First-principles data

formula; symmetry; case; theory; remark; result
Gd-substituted Pbca HfO2 (antipolar orthorhombic), Gd/(all cations) = 12.5%, compensating O vacancy site fraction = 3.12%; -; +2% biaxial strain relative to the polar phase's (001) plane, lowest-energy orientation for this phase, one Hf28Gd4O62 SQS cell; HSE06 on r2SCAN+rVV10 geometries; "not checked against measurements; 4f levels left out"; calculated energy band gap (counting any defect levels) 5.48 eV
amorphous ternary oxide containing indium and zinc in a mole ratio of 1 to 3; -; "O atom (bonded to 1 In and 3 Zn; 2.79 Å from the defect) at an O vacancy with one H 2.4 Å away (charge -1; as H on metal; the missing O was bonded to 1 In and 3 Zn; the metals nearest to the vacant site are In at 1.7 Å, Zn at 1.8 Å, Zn at 2.0 Å, Zn at 2.3 Å and In at 3.3 Å)"; r²SCAN; "not checked against measurements; a learned potential made the glass; it may ionize in a larger cell; metals trap two of the electrons, and in HSE06 such forms are almost never as stable as charge +1; without the cell's charged background, about 0.2 eV higher per unit of positive charge; with the core hole its sign may differ"; "initial-state O 1s binding energy relative to the average for oxygen in the defect-free film -0.16 eV; initial-state O 1s core-level binding energy shift relative to the same atom in the defect-free structure -0.09 eV"
gas-phase dissociative ionization e⁻ + Nb(O)Et3 → Nb(O)Et2⁺ + C2H5 + 2 e⁻; -; -; ωB97M-V//ωB97X-D3(BJ); not checked against measurements; thermodynamic threshold (T = 0 K) 9.06 eV
bare Si0.5Ge0.5(100) slab with surface dimers buckled in a p(2 × 2) pattern; -; "C atom (in C4H10AlO; bonded to 3 H and Al) of reacted AlMe2(OiPr) (split into C4H10AlO (on Ge and Si) and CH3 (on Si)), coverage = 0.82/nm2"; PBEsol ΔSCF on r2SCAN+rVV10 geometries; "not checked against measurements; one random arrangement of the alloy; other products may be lower"; C 1s BE shift from the gas-phase DMAI value for C with bonds to 3 H and Al -0.84 eV
SiH3N(CH3)2 adsorbed on Si-terminated tetragonal MoSi2(112) precovered with 1.8 C6H6 per nm²; -; A = 1.65 nm²; r2SCAN+rVV10//rev-vdW-DF2; "the same calculation in rev-vdW-DF2 missed its lab check on clean surfaces; an adsorbed state may be short-lived; the clean surface's cell may differ in width"; weakening of adsorption relative to the clean surface (positive if weaker) 0.51 eV
a shorted capacitor of wurtzite Al0.67Sc0.33N (0001) between Pt(111) electrodes; -; 8 cation planes thick, ordered alloy with zigzag chains of the rarer cation, fcc Pt strained to fit the film, abrupt single-domain model, polarized from bottom to top, with one added N atom in the layer of cation plane 3 from the bottom, one per 55 Å², neutral cell, planes counted from the interface that the polarization points away from; r2SCAN+rVV10; not checked against measurements; "local band energy relative to EF in cation plane 1, with the defect minus without 0.11 eV; local band energy relative to EF in cation plane 2, with the defect minus without 0.19 eV; local band energy relative to EF in cation plane 3, with the defect minus without 0.20 eV; local band energy relative to EF in cation plane 4, with the defect minus without 0.18 eV; local band energy relative to EF in cation plane 5, with the defect minus without 0.17 eV; local band energy relative to EF in cation plane 6, with the defect minus without 0.12 eV"
the intermediate in the aqueous cleavage of the Hf-O bond of Hf(OH)3-OHf(OH)3 (a cluster model of HfO2) by H3PO4; -; "6 further explicit waters, etchant at 1 mol/L, a path on which the metal first binds the new group; at this point: with the bond whole and a new group other than water on the metal"; ωB97M-V/SMD//B3LYP-D4; -; "Hf-O Wiberg bond order (bond to the leaving group) 0.53; IAO partial charge of the central Hf 1.73 e; IAO atomic charge on the departing O atom -0.79 e"
hexagonal lanthanum oxide; -; complex formed by a N atom occupying an O lattice site and a Zr atom occupying a La lattice site, charge +3, spin 1/2, on the O site with 4 La at a mean 2.39 Å, about C1 symmetry, nucleus: O with 1 Zr at 2.17 Å and 3 La at 2.38 to 2.47 Å, 2.81 Å from the atom with the most spin; HSE; -; "¹⁷O hyperfine coupling (Axx + Ayy + Azz)/3 -6.88 MHz; A_dip(¹⁷O) (A∥ = A_iso + 2A_dip) -3.55 MHz; CQ(¹⁷O) 1.04 MHz; asymmetry parameter η 0.23; Voronoi spin population of the atom 0.020 electrons; s-orbital spin population in the atom's PAW sphere 0.001 electrons"
gallium nitride (GaN); -; complex formed by an O atom occupying a N lattice site and a N vacancy, charge +1, spin 1/2, about Cs symmetry, nucleus: O with 4 Ga at 1.97 to 2.10 Å, part of the defect, 2.1 Å from the atom with the most spin; HSE; -; "¹⁷O HFC principal value Aii (lowest in magnitude) -99.1 MHz; ¹⁷O principal hyperfine coupling constant (middle by magnitude) -99.3 MHz; ¹⁷O principal hyperfine coupling constant (largest in magnitude) -125 MHz; core contribution to the ¹⁷O Fermi contact term 5.42 MHz"
Au_2 cluster on 1L-MoTe2; -; adsorption only, no surface reaction; r2SCAN+rVV10; this method missed its lab check; energy of the heaped or upright form relative to the flat-lying form -0.09 eV
reaction of InCl3 with CH3CH2OH to form In(CH3CH2O)Cl2 and HCl in the gas phase; -; -; collision-limit rate theory on PW6B95-D3(BJ)//ωB97X-D3(BJ); "the same calculation in ωB97M-V missed its lab check on rates; no saddle was found, and the real rate may be far lower"; "log10 of an upper limit on the rate constant (cm³ molecule⁻¹ s⁻¹) at 100 °C in the high-pressure limit -20.9; log10 of an upper limit on the rate constant (cm³ molecule⁻¹ s⁻¹) at 200 °C in the high-pressure limit -18.6; log10 of an upper limit on the rate constant (cm³ molecule⁻¹ s⁻¹) at 300 °C in the high-pressure limit -17.1; log10 of an upper limit on the rate constant (cm³ molecule⁻¹ s⁻¹) at 400 °C in the high-pressure limit -16.0"
gaseous c-C4F8O; -; name: octafluorotetrahydrofuran; binary-encounter-Bethe (BEB) theory on G0W0 levels//ωB97X-D3(BJ); not checked against measurements; "kiz (Maxwellian, Te = 2 eV) 3e-17 m³/s; kiz (Maxwellian, Te = 3 eV) 5.3e-16 m³/s; kiz (Maxwellian, Te = 5 eV) 6.6e-15 m³/s; kiz (Maxwellian, Te = 10 eV) 5.8e-14 m³/s"
H3O⁺-promoted acid hydrolysis of the Si-Br bond of the halogen-etched Si model cluster Si(SiH3)3-Br in water; -; 1 M etchant, 3 more waters treated explicitly, associative channel; PBE0-D3(BJ)/SMD//B3LYP-D4; "this method missed its lab check; the change with temperature is unreliable; rough, as its top isn't a saddle; probably too high, as the hydronium must stay beside the bond"; "lg(k/s⁻¹) per bond from Eyring theory at 80 °C and c(etchant) = 1 mol/L -1.8; lg(k/s⁻¹) per bond from Eyring theory at 160 °C and c(etchant) = 1 mol/L -1.0"
bulk GaAs (F-43m) in which Hg substitutes for 6.25% of the Ga (N_Hg = 1.4×10²¹ cm⁻³); -; without spin-orbit coupling, periodic arrangement of neutral dopant atoms, undoped bulk r2SCAN cell dimensions; LAK on r2SCAN geometries; not checked against measurements; EV − EF (undoped host with the same number of holes in jellium) 0.340 eV
monoclinic arsenic triselenide; -; Bi atom occupying a Se lattice site, 4e site, 2-fold As coordination, ⟨d⟩ = 2.45 Å; r2SCAN+rVV10 with HSE06 band edges; "such peaks were too low in GaN; this method missed its lab check on levels"; PL band maximum ħω_max for radiative capture of a VBM hole in charge state -1 0.97 eV
tungsten disulfide (WS2); -; tungsten recoil atom, 2H, bonded to 6 S, 150-atom periodic cell, 0 K, lattice optimised with r2SCAN+rVV10, four-index PKA direction [0.69 0.31 -1 -0.51], 31° from the closest bond, path 1.2 Å from the S atom lying 2.1 Å ahead; r2SCAN molecular dynamics; "not checked against measurements; from the kinematics of one head-on collision with a free atom"; "minimum incident Xe ion energy to transfer the threshold displacement energy (any surviving defect) 16.9 eV; minimum electron kinetic energy to reach the recoil threshold for any residual lattice damage 779 keV"
unsupported 5-cation-layer ZrO2 (111) slab cleaved from the monoclinic P21/c phase; -; surface loading of 3 HCl for every 49 Å² of each face; r2SCAN+rVV10; not checked against measurements; "surface stress component parallel to the 7.33 Å lattice vector (positive = tensile) -0.96 N/m; surface stress f⊥ (perpendicular to the 7.33 Å cell edge, positive for tension) -2.03 N/m; magnitude of the surface stress fxy (x along the 7.33 Å cell edge) 1.10 N/m"
hydroxylated m-HfO2(-111) with 2.3 terminal and 2.3 bridging OH groups per nm²; -; "reaction O-H* + O-HfBr3* → (O)2HfBr2* + HBr (later ligand exchange; following O-H* + HfBr4 → O-HfBr3* + HBr; the grafted Hf is bonded to two O and one OH of the surface), surface supercell of 1.31 nm²"; ωB97M-V//r2SCAN+rVV10; "r2SCAN+rVV10 missed its lab check on barriers; a lower path may exist; other bonds change too; the path ends above the lowest product, and the step's own rise may be far lower; the saddle may be that of another motion"; overall energy barrier including desorption (largest rise from any state to a later one) 2.68 eV
wurtzite BeO; P63mc; F on O's site next to F on O's site, charge -2; r²SCAN; leaves out electrons in basins with no nucleus; "⟨q_Bader⟩ over 2 O atoms at 2.5 Å from the defect centre -1.75 e; O Bader charge (one atom, 2.7 Å from the defect center) -1.72 e; Be Bader charge (one atom, 2.9 Å from the defect center) 1.73 e; O Bader charge (one atom, 3.2 Å from the defect center) -1.71 e; Be Bader charge (one atom, 3.3 Å from the defect center) 1.73 e; O Bader charge (one atom, 3.3 Å from the defect center) -1.71 e"
rutile titanium dioxide; -; complex formed by a Mg atom occupying a Ti lattice site and a H interstitial defect, charge 0, spin 1/2, about C1 symmetry, nucleus: O with 3 Ti at 1.93 to 1.98 Å, 2.69 Å from the atom with the most spin; r2SCAN on HSE06 geometries; this charge is never the stable one; "CQ(¹⁷O) 1.31 MHz; Voronoi spin population of the atom 0.029 electrons"
HCHO* → CH2* + O* on Ir(111) with 2.5 nm⁻² of preadsorbed N,N'-dimethylacetamidinate; -; 1.61 nm² cell, Me-amd: N,N'-dimethylacetamidinate; optB88-vdW//rev-vdW-DF2; "the same calculation in rev-vdW-DF2 missed its lab check on clean surfaces' barriers; the clean surface's value is doubtful; the clean surface's cell may differ in width"; transition-state destabilization relative to the clean surface, both energies referenced to the gas (positive = less stable) 0.04 eV
hydroxylated β-Ga2O3(010), with 5.8 terminal OH and 5.8 bridging OH per nm²; -; "surface Ga atom (bonded to 5 O, and to N of the adsorbate; 1.7 Å below the adsorbate-free surface's top heavy atom) beside the adsorbed product of the step O-H* + Ti(NMe2)4 → O-Ti(NMe2)3* + HNMe2, coverage 0.73 per nm²"; r2SCAN+rVV10; the product may have lower forms; "shortest Ga-O bond distance 1.92 Å; longest Ga–O bond length 2.10 Å; Ga(surface)-N(adsorbate) bond distance 2.08 Å"
amorphous In-Ga-Zn oxide (In:Ga:Zn = 2:1:2); -; "In atom (bonded to 6 O; to 5 O without the defect; 2.64 Å from the defect) at interstitial H (charge +1; as a hydroxyl; nearest metals Zn at 2.4 Å, Zn at 2.5 Å, Zn at 2.5 Å, In at 2.6 Å and In at 3.0 Å)"; LAK on r2SCAN geometries; "such values missed their lab check, which had only other elements; a learned potential made the glass; includes a lasting rearrangement of the glass"; C_Q(¹¹⁵In) -201 MHz
sphalerite (zinc sulfide); -; complex formed by a Cl atom occupying a S lattice site and a S vacancy, charge +1, atom: Zn with 2 S at 2.47 Å, 1 Cl at 2.85 Å and 2 Zn at 2.85 Å, 1.5 Å from the defect; r²SCAN; -; "ground-state Bader charge of Zn 0.46 e; change in Zn Bader charge relative to the perfect crystal -0.48 e"